hybrid DFT (HSE06) gives aluminum at a substitutional site (Al_C) in diamond (carbon) (charge +1, spin 1, about C3v symmetry, nucleus: C with 4 C at 1.53 to 1.55 Å, 2.35 Å from the atom with the most spin, mean of 9 alike) (remark: probably depends on the cell's size) an isotropic ¹³C hyperfine coupling a of 5.91 MHz, an axial ¹³C hyperfine coupling b (A∥ = a + 2b) of 2.51 MHz, a net spin on the atom (in its Voronoi cell) of 0.035 electrons, a net s spin on the atom (in its PAW sphere) of 0.002 electrons and a net p spin on the atom (in its PAW sphere) of 0.025 electrons.